DFT results

Compound	System	Method	Remark	Result
cyclo[C(CH2CH3)CH2CH2CH2CHCH] adsorbed on Ru(10-15)	-	RPBE//rev-vdW-DF2	the same calculation in rev-vdW-DF2 missed its lab check	E_form using CH4 gas and H2 gas as references 7.12 eV
AlCl4 adsorbed on the (110) facet of Al3Ti with Al as the terminating layer	-	r2SCAN+rVV10//rev-vdW-DF2	the same calculation in rev-vdW-DF2 missed its lab check; some starts fell apart, so it may be short-lived	energy of formation from Al(s), HCl(g) and H2(g) -6.38 eV
Ir(C2H5)Cl2* on Ir(111)	-	RPBE//rev-vdW-DF2	the same calculation in rev-vdW-DF2 missed its lab check; some starts fell apart, so it may be short-lived	formation energy taking Ir(s), CH4(g), HCl(g) and H2(g) as the reference states 1.70 eV
OSiO adsorbed on Mo(321)	-	optB88-vdW//rev-vdW-DF2	the same calculation in rev-vdW-DF2 missed its lab check	energy of formation from H2O(g), SiH4(g) and H2(g) -4.17 eV
chlorine incorporated in place of oxygen in the amorphous InGaZnO4 network	averaged across sites, E_F at the CBM, relative to half the Cl2 and half the O2 energies	HSE06	a learned potential made the glass; not checked against measurements; some of its traps are shallow in r2SCAN, and may ionise in a larger cell	ΔE_f (charge -1) 3.18 eV
peroxide defect formed by hole self-trapping (charge state +2) in amorphous In-Ga-Zn-O (In:Ga:Zn = 1:3:2)	on atoms within a few Å of an O site at the top of the valence band, originally bonded to Ga at 1.91 Å, Zn at 1.94 Å, In at 2.02 Å, Fermi level at the conduction band minimum, against the perfect film	HISS	a learned potential made the glass; not checked against measurements, and a related check on crystals missed; one site in one model	ΔE_f (charge +2) 5.72 eV
CH3C(CH2)N* on Co(0001)	-	RPBE//rev-vdW-DF2	the same calculation in rev-vdW-DF2 missed its lab check	energy of formation from CH4(g), NH3(g) and H2(g) 3.85 eV
N_O in amorphous In-Zn oxide (In:Zn = 1:3)	O site, host d(O–Zn) = 1.96, 1.96, 1.99 Å and d(O–In) = 2.18 Å, E_F = E_CBM, μ = ½E(N2) and ½E(O2)	r²SCAN	a learned potential made the glass; not checked against measurements, and a related check on crystals missed; a single hole may be bound too weakly; one site in one model; may include the glass's own relaxation	ΔE_f (charge 0) 4.66 eV
SiH2I adsorbed on the Si-terminated (112) surface of tetragonal MoSi2	-	optB88-vdW//rev-vdW-DF2	the same calculation in rev-vdW-DF2 missed its lab check	energy of formation from SiH4(g), HI(g) and H2(g) -1.77 eV
an interstitial O2 molecule in amorphous In-Ga-Zn oxide (In:Ga:Zn = 10:1:1)	at a site beside a void where it rests at charge 0 as a triplet O2 molecule, with O bonded to no metal, and O bonded to no metal, Fermi level at the conduction band minimum, against O2 gas	r²SCAN	a learned potential made the glass; not checked against measurements, and a related check on crystals missed; without dispersion; one site in one model; includes a lasting rearrangement of the glass	ΔE_f (charge -2) 0.68 eV
interstitial H2O (molecular or as 2 OH) in a-In-Ga-Zn-O with In:Ga:Zn = 3:1:2	at a site beside a void where it rests at charge 0 as two hydroxyls, with O bonded to Zn at 2.05 Å, In at 2.23 Å, In at 2.36 Å, and O bonded to In at 2.07 Å, In at 2.15 Å, Fermi level at the conduction band minimum, against water vapour	HSE06 (relaxed in HSE06)	a learned potential made the glass; not checked against measurements, and a related check on crystals missed; without dispersion; one site in one model	ΔE_f (charge 0) -0.58 eV
interstitial O2 molecule in a-InGaZnO of composition In:Ga:Zn = 2:1:1	located by a void, where at net charge 0 it sits as triplet molecular O2, one O free of metal bonds and the other forming a 2.49 Å Zn–O bond, electron chemical potential at the CBM, gaseous O2 as reference state	DD-PBE0	a learned potential made the glass; not checked against measurements, and a related check on crystals missed; without dispersion; one site in one model; includes a lasting rearrangement of the glass	ΔE_f (charge -2) -0.19 eV
interstitial O2 molecule in a-InGaZnO of composition In:Ga:Zn = 2:3:1	at the edge of a void, where it stays an S = 1 O2 molecule at net charge 0, neither O attached to a metal, electron chemical potential at the CBM, O2 gas reservoir	r²SCAN	a learned potential made the glass; not checked against measurements, and a related check on crystals missed; without dispersion; one site in one model	ΔE_f (charge 0) 0.70 eV; ΔE_f (charge -2) -0.16 eV
an interstitial O2 molecule in amorphous In-Zn oxide (In:Zn = 5:1)	at a site beside a void where it rests at charge 0 as a triplet O2 molecule, with O bonded to no metal, and O bonded to no metal, Fermi level at the conduction band minimum, against O2 gas	HSE06	a learned potential made the glass; not checked against measurements, and a related check on crystals missed; without dispersion; one site in one model	ΔE_f (charge 0) 0.66 eV; ΔE_f (charge -1) 0.64 eV
interstitial hydrogen near the interface between amorphous HfO2 and the underlying amorphous InGaZnO4	3.3 Å deep in amorphous HfO2 measured from interface 2, site bonded to 1 O for charge +1 and to 1 Hf + 1 In for charge -1, Fermi level at the VBM of amorphous InGaZnO4, H2 molecules as reservoir	HISS	one site in one model; not checked against measurements	ΔE_f, charge state +1 -3.73 eV
oxygen vacancy in amorphous mixed In–Zn oxide, metal ratio In:Zn = 1:5	4-site average, 2 In + 2 Zn around O, E_F = E_CBM, chemical potential from ½O2	HSE06	a learned potential made the glass; not checked against measurements; some of its traps are shallow in r2SCAN, and may ionise in a larger cell	ΔE_f (charge 0) 3.34 eV
SiF2I adsorbed on Si-terminated IrSi(011) (axes b < a < c)	-	rev-vdW-DF2	this method missed its lab check; some starts fell apart, so it may be short-lived	formation energy relative to HF(g), SiH4(g), HI(g) and H2(g) -4.81 eV
Rh(CH3)(CO)2* on Rh(111)	-	RPBE//rev-vdW-DF2	the same calculation in rev-vdW-DF2 missed its lab check	formation energy taking Rh(s), CH4(g), H2O(g) and H2(g) as the reference states 4.22 eV
one added water molecule (whole or as two hydroxyls) in amorphous In2O3	at a site beside a void where it rests at charge 0 as two hydroxyls, with O bonded to In at 2.19 Å, In at 2.20 Å, In at 2.62 Å, and O bonded to In at 2.21 Å, In at 2.23 Å, Fermi level at the conduction band minimum, against water vapour	r²SCAN	a learned potential made the glass; not checked against measurements, and a related check on crystals missed; without dispersion; one site in one model	ΔE_f (charge 0) -1.35 eV
atomic Ti adsorbed on Si-terminated C54-TiSi2(111)	-	RPBE//rev-vdW-DF2	the same calculation in rev-vdW-DF2 missed its lab check	formation energy relative to Ti(s) -0.28 eV
CH3C(O)CHC(O)CHO* on Cu(111)	-	r2SCAN+rVV10//rev-vdW-DF2	the same calculation in rev-vdW-DF2 missed its lab check	energy of formation from CH4(g), H2O(g) and H2(g) 7.07 eV
SiCl2SiCl3 on the Co/Si-terminated (110) surface of CoSi2	-	rev-vdW-DF2	this method missed its lab check	energy of formation from HCl(g), SiH4(g) and H2(g) -5.44 eV
SiHN(C(CH3)(NCH(CH3)2))(CH(CH3)2) surface species on (111)-oriented, Ni/Si-terminated NiSi	-	RPBE//rev-vdW-DF2	the same calculation in rev-vdW-DF2 missed its lab check; the surface itself rearranges	formation energy relative to CH4(g), NH3(g), SiH4(g) and H2(g) 7.91 eV
O interstitial in amorphous In-Ga-Zn-O (In:Ga:Zn = 2:1:3)	at a site where it rests at charge 0 as a peroxide ion, with O bonded to In at 2.15 Å, In at 2.27 Å, and O bonded to Zn at 1.93 Å, Zn at 2.07 Å, Fermi level at the conduction band minimum, against ½O2	HISS	a learned potential made the glass; not checked against measurements, and a related check on crystals missed; one site in one model	ΔE_f (charge 0) 0.47 eV; ΔE_f (charge -2) -1.35 eV